| Compound | Space group | System | Functional | Result |
|---|---|---|---|---|
| Hf2TaPt6 | Cmcm | (010) surface | r2SCAN | surface energy 1.71 J m-2 |
| hexagonal Ir5Ca | P6/mmm, no. 191 | - | r2SCAN | net magnetization 0.08 μB/atom |
| NaBi3O6 | R3 | - | r2SCANh | E_form -1.18 eV per atom |
| cubic Hf3ScC4 | Pm-3m, no. 221 | - | r2SCAN | electrical resistivity due to phonon scattering at 300 K in the direction of highest conductivity, calculated with r²SCAN 8.04 μΩ-cm; resistivity anisotropy ρ_max/ρ_min (r2SCAN) 1.00; Ziman resistivity ρe-ph at T = 77 K (r²SCAN) 0.53 μΩ-cm; temperature coefficient of resistivity (TCR) due to electron-phonon scattering at 300 K 0.509 % per K; Drude relaxation time at 300 K (r2SCAN) 22.9 fs; Drude plasma frequency calculated with r2SCAN 5.16 eV |
| Sc2AlN | P63/mmc | - | r2SCAN | net magnetization 0.00 μB/atom |
| tetragonal AgCuMg2Sb2 | I-4c2, no. 120 | - | r2SCAN | compression modulus 67 GPa |
| YTc6Si2 | I4/mmm | - | r2SCAN+rVV10 | net magnetization 0.00 μB/atom |
| rhombohedral Rh3GaO6 | R3, no. 146 | - | r2SCAN | E_form -1.17 eV per atom |